Simulation summary

Crystal & Symmetry & System & Method & Remark & E$_{form}$ [eV] \\
\hline
Ba2IrPtGe & P4/nmm & neutral Pt vacancy, 30-atom cell, from the pure elements & r²SCAN & - & 1.3 \\
Zn$_{6}$Fe$_{6}$Hf & C2/m & neutral Fe vacancy (site 2 of 2), 26-site supercell, all Δμ = 0 relative to the elemental phases & HSE06 & doubtful: it includes the strain energy of another functional's geometry & 0.7 \\
W$_{7}$Ti & P4/mmm & neutral W vacancy (site 4 of 4), 32-atom supercell, Ti-rich conditions & HSE06 & doubtful: it includes the strain energy of another functional's geometry & 4.5 \\
Sc6Zn5Si & Cmmm & neutral Sc-on-Zn antisite (site 2 of 3), 36-atom cell, from the pure elements & HSE06 & doubtful: it includes the strain energy of another functional's geometry & 1.7 \\
Y2Pt3CuGa4 & P-4m2 & neutral Pt-on-Ga antisite (site 3 of 3), 30-atom cell, from the pure elements & HSE06 & doubtful: it includes the strain energy of another functional's geometry & 0.5 \\
La2Hf3O9 & I23 & neutral O vacancy (site 2 of 2), 28-atom cell, from the pure elements & HSE06 & - & 5.8 \\
Al$_{3}$In$_{5}$P$_{7}$Sb & Pm & neutral Al antisite on the In site (site 2 of 5), 32-site supercell, all Δμ = 0 relative to the elemental phases & HSE06 & doubtful: it includes the strain energy of another functional's geometry & -0.7 \\
PdRuZr$_{4}$ & P4/mmm & neutral Pd vacancy, 24-site supercell, all Δμ = 0 relative to the elemental phases & r²SCAN+SOC & - & 2.3 \\